DFT results

hexagonal NaLaPd10 (space group P6/mmm) by SCAN (remark: doubtful: it includes the strain energy of another functional's geometry) => ΔE_f -0.31 eV/atom
monoclinic WTi3S3Se5 (space group Pm) by PBE+D3(BJ) => smallest first-neighbour distance of sulfur 2.397 angstrom, distance from S to its farthest first-shell neighbor 2.452 angstrom